Simulation summary

α-cristobalite SiO2(101) with 4.9 single silanols per nm², loss peak (mostly the Si-O stretch of O bonded to In and Si) in the infrared difference spectrum (after less before, reacting groups only, field normal to the surface, 20 cm-1 line width) of the step In-O-H* + HfCl4 → In-O-HfCl3* + HCl (earlier: InMe3 binds at O-H and loses Me as CH4, then H2O replaces the grafted group's Me with OH, releasing CH4 (twice)), 1.6 nm² cell by r²SCAN+rVV10 (remark: not checked against measurements; the product may have lower forms) => infrared intensity lost (per cell, as that of one line of the same height) 150 km/mol